1. La21Mn8C12Bi7 (space group Fm-3m), neutral Mn vacancy, Mn-rich: DFT-r2SCAN formation enthalpy 2.16 eV
2. HfZrO4 (space group Pc), Sr on Hf's site next to interstitial H, an ordered alloy: DFT-r2SCAN E(1-/3-) - E_VBM 3.22 eV
3. La3Pt3Bi4 (space group I-43d), (110) surface, ending in half a plane of Bi over LaPt: r2SCAN+rVV10 WF 3.90 eV
4. Na14LiBa14N6 (space group Fm-3m), (100) face, terminated by 4 Na, with Ba beneath and, on the other side, N-terminated, with 4 Ba beneath: DFT-r2SCAN mean E_surf 0.26 J m-2, mean tensile surface stress τ (in-plane average) 0.2 N/m
5. MgZnSe2 (space group R3m), Li at the Mg position, at the chemical potential limit most favorable to the defect: r2SCAN+rVV10 with HSE06 band edges (remark: further charges may be stable) formation energy (charge 0, Fermi level at VBM) 0.97 eV, formation energy (charge -1, Fermi level at VBM) 1.61 eV
6. NbIr (space group Pmma), (001) face, Ir-terminated, with 2 Nb beneath: DFT-r2SCAN outward displacement of the outermost Ir atoms relative to the slab centre -0.23 Å
7. lead fluoride sulfate (space group C2/c), O antisite on the F site, at the chemical potential limit most favorable to the defect: r2SCAN with HSE06 band edges formation energy with the Fermi level at midgap -0.18 eV
8. LiBiI4 (space group P2/m): DFT-HSE06 calculated monolayer energy gap 2.84 eV